Calculated properties

Crystal, Space group, Method, Lowest optical-branch frequency at the BZ center (negative for an imaginary mode) [cm^-1]
Ru2PtNiAl4, R-3m, GGA-PBEsol, 135.0
YPtAg2, I4/mmm, GGA-PBEsol, 89.57
HfTa3C2As2, P3m1, GGA-PBEsol, 85.55
Mg2SnSiAs4, I-4, GGA-PBEsol, 62.90
Cd4HgTe5, Cm, PET-OMat-S (machine-learned potential), 23.35
Co3Ag2Cu2, I4mm, GGA-PBEsol, 71.47
BaCuO4, P-1, GGA-PBEsol, 79.31
ZrMoO4, I41/amd, MACE-MPA-0 (machine-learned potential), -87.56
CoPbO6At, P312, PET-MAD-S 1.6 (machine-learned potential), 88.96
Au5Ag4In2, Pbam, r²SCAN, 18.48
Ca4PtAu, P4/mmm, GGA-PBEsol, 65.80
CoNi3Cu3, R3m, SevenNet-0 (machine-learned potential), 45.39
Ir2Ni8Zn, C2/m, SevenNet-0 (machine-learned potential), 94.25
W3GaAl3Ge2, C2, GGA-PBEsol, 65.84
TiCoNiZn, F-43m, GGA-PBEsol, 190.8
InAlSe2, P-1, GGA-PBEsol, 14.77
BaMgAuGa2, Imm2, GGA-PBEsol, 64.95
RhPt2Zn, R-3m, GGA-PBEsol, 58.81
TiNbV, P4/nmm, PET-OMat-S (machine-learned potential), 39.92
La6Ag2Zn, P-3m1, GGA-PBEsol, 33.69
WTiO4, I41md, PET-OMAD-S (machine-learned potential), 140.0
SrMg2Zn2, I4/mmm, PET-MAD-S 1.6 (machine-learned potential), 101.9
PdNi2Au3Sn6, P-3m1, PET-OMat-S (machine-learned potential), 36.37
Nb5Cu, P4/mmm, GGA-PBEsol, 83.09